HSE06+D3 predicts that CdAlBr3Cl (P-1) has a net magnetic moment μ of 0.00 μB/atom. r2SCAN meta-GGA gives SrCuSi (P63/mmc) a net magnetic moment μ of 0.00 μB/atom. r2SCAN meta-GGA predicts that SnCu4Sc (F-43m, No. 216) has a net magnetic moment μ of 0.00 μB/atom. r2SCAN meta-GGA predicts that ThNF (thorium nitride fluoride) (F-43m, No. 216) has a net magnetic moment μ of 0.00 μB/atom. r2SCAN meta-GGA gives Hf11GaN12 (Amm2, No. 38) a net magnetic moment μ of 0.00 μB/atom. r2SCAN meta-GGA predicts that LaCoNi (Imma) has a net magnetic moment μ of 0.00 μB/atom. r2SCAN meta-GGA gives PdSr2As (Pmmn, No. 59) a net magnetic moment μ of 0.00 μB/atom. DFT (PBEsol) gives Ni3Mg2Tb2Ca (Cm, No. 8) (remark: 4f moments left out) a net magnetic moment μ of 0.00 μB/atom. r2SCAN meta-GGA gives Ba(BrO3)2 (C2/c) a net magnetic moment μ of 0.00 μB/atom. r2SCAN+rVV10 predicts that RbCsH2 (P4/mmm, No. 123) has a net magnetic moment μ of 0.00 μB/atom. r2SCAN meta-GGA predicts that Pr2ZnTiO6 (R-3) (remark: 4f moments left out) has a net magnetic moment μ of 0.00 μB/atom. DFT (PBE) predicts that Co3Ni6S8 (R-3m, No. 166) has a net magnetic moment μ of 0.07 μB/atom. r2SCAN meta-GGA gives YNi2B2C (yttrium nickel borocarbide) (I4/mmm, No. 139) a net magnetic moment μ of 0.00 μB/atom. r2SCAN+rVV10 gives hexagonal sodium antimonide a net magnetic moment μ of 0.00 μB/atom. r2SCAN meta-GGA predicts that Mo2Tb2C3 (C2/m, No. 12) (remark: 4f moments left out) has a net magnetic moment μ of 0.00 μB/atom. r2SCAN meta-GGA predicts that Ga10ScLu5O24 (I-4c2, No. 120) has a net magnetic moment μ of 0.00 μB/atom. r2SCAN+rVV10 gives TlI2 (P-3m1, No. 164) a net magnetic moment μ of 0.00 μB/atom. r2SCAN meta-GGA gives NbFeRa2O6 (Fm-3m, No. 225) a net magnetic moment μ of 0.00 μB/atom. r2SCAN meta-GGA predicts that La2ThGe2 (P4/mbm) has a net magnetic moment μ of 0.00 μB/atom. r2SCAN meta-GGA predicts that SnCd2Mg6 (P-62m, No. 189) has a net magnetic moment μ of 0.00 μB/atom. r2SCAN meta-GGA gives Heusler SnNi2Sc (Fm-3m, No. 225) a net magnetic moment μ of 0.00 μB/atom. r2SCAN meta-GGA predicts that AlSrNaTeO6 (F-43m, No. 216) has a net magnetic moment μ of 0.00 μB/atom. r2SCAN+rVV10 gives ZnKP (P63/mmc, No. 194) a net magnetic moment μ of 0.00 μB/atom. r2SCAN+rVV10 gives HfNa2Br6 (R-3, No. 148) a net magnetic moment μ of 0.00 μB/atom.